Formula, Space group, System, Theory, Result
Sn2Zn6Sc6Si, C2/m, -, PET-OMat-S (machine-learned potential), formation energy per atom -0.44 eV atom⁻¹
CaGe2P2, R-3m, "tin replacing germanium (Sn_Ge), 1-in-14 replacement", rVV10, mean density of states in a window of roughly ±0.4 eV centred on EF 0.107 states/eV per atom